Q: What does PBEsol give for a neutral P-on-As antisite in In4P3As [Amm2] (32-atom cell)?
A: The mean outward shift of the defect site's first shell of neighbours is -0.061 Å and the largest shift of a host atom is 0.065 Å.

Q: What does PBE give for a neutral antimony antisite on the arsenic site (Sb$_{As}$) in Ga$_3$AsSb$_2$ [P3m1, No. 156] (simulation box of 24 atoms)?
A: The mean outward shift of the defect site's first shell of neighbours is 0.117 Å and the largest shift of a host atom is 0.154 Å.

Q: What does PBEsol give for a neutral Ge-on-Si antisite in IrCoGeSi [P21] (32-atom cell)?
A: The mean outward shift of the defect site's first shell of neighbours is 0.034 Å and the largest shift of a host atom is 0.075 Å.

Task: estimate the PBEsol result for a neutral molybdenum antisite on the arsenic site (Mo$_{As}$) in MoGaAs [Fmm2, No. 42] (biaxial ε$_∥$ = +0.8% on (110), 27 atoms/cell).
Answer: mean outward shift of the defect site's first shell of neighbours -0.006 Å and largest shift of a host atom 0.060 Å

Task: estimate the PBE result for a neutral Ga vacancy in Ta6GaPb [Pm-3] (32-atom cell).
Answer: mean outward shift of the defect site's first shell of neighbours 0.114 Å and largest shift of a host atom 0.130 Å

Q: What does r2SCAN give for a neutral oxygen vacancy defect (Vac$_{O}$) (site 3 of 6) in MgCd$_3$Zn$_2$O$_6$ [P3m1, No. 156] (simulation box of 36 atoms)?
A: The mean outward shift of the defect site's first shell of neighbours is -0.244 Å and the largest shift of a host atom is 0.311 Å.

Task: estimate the PBEsol result for a neutral tungsten antisite on the zinc site (W$_{Zn}$) in sanmartinite (zinc tungstate) (simulation box of 24 atoms).
Answer: mean outward shift of the defect site's first shell of neighbours -0.089 Å and largest shift of a host atom 0.136 Å

Task: estimate the r2SCAN result for a neutral C vacancy in α-Ta2C [P-3m1] (27-atom cell).
Answer: mean outward shift of the defect site's first shell of neighbours 0.039 Å and largest shift of a host atom 0.039 Å

Task: estimate the PBE result for a neutral Nb vacancy (next to 3 C and 3 N) in Nb4CN3 [Cm] (24-atom cell).
Answer: mean outward shift of the defect site's first shell of neighbours 0.140 Å and largest shift of a host atom 0.152 Å

Q: What does PBEsol give for a neutral nitrogen vacancy defect (Vac$_{N}$) (site 4 of 4) in Ga$_2$AlN$_2$P [Cm, No. 8] (simulation box of 24 atoms)?
A: The mean outward shift of the defect site's first shell of neighbours is 0.016 Å and the largest shift of a host atom is 0.416 Å.

Q: What does r2SCAN give for a neutral indium vacancy defect (Vac$_{In}$) in Sc$_2$In$_2$AlN$_5$ [C2/m, No. 12] (simulation box of 30 atoms)?
A: The mean outward shift of the defect site's first shell of neighbours is 0.103 Å and the largest shift of a host atom is 0.180 Å.

Q: What does r2SCAN give for a neutral boron vacancy defect (Vac$_{B}$) (next to 6 B) in rhombohedral boron carbide (simulation box of 60 atoms)?
A: The mean outward shift of the defect site's first shell of neighbours is 0.032 Å and the largest shift of a host atom is 0.174 Å.

Task: estimate the PBE+D3(BJ) result for a neutral platinum vacancy defect (Vac$_{Pt}$) in 1T-platinum diselenide [P$\bar{3}$m1, No. 164] (biaxial ε$_∥$ = +1.5% on (0001), 27 atoms/cell).
Answer: mean outward shift of the defect site's first shell of neighbours 0.123 Å and largest shift of a host atom 0.303 Å

Q: What does PBE give for a neutral nitrogen vacancy defect (Vac$_{N}$) (next to 2 Sn and 4 Ti) in Ti$_5$SnN$_6$ [C2/m, No. 12] (simulation box of 24 atoms)?
A: The mean outward shift of the defect site's first shell of neighbours is -0.025 Å and the largest shift of a host atom is 0.186 Å.

Q: What does PBEsol give for a neutral Se-on-Si antisite in Sr5Si2Se [P4/mmm] (32-atom cell)?
A: The mean outward shift of the defect site's first shell of neighbours is 0.088 Å and the largest shift of a host atom is 0.425 Å.

Q: What does PBEsol give for a neutral Al vacancy (site 2 of 2) in Sc3InAl2N6 [P3m1] (48-atom cell)?
A: The mean outward shift of the defect site's first shell of neighbours is 0.132 Å and the largest shift of a host atom is 0.159 Å.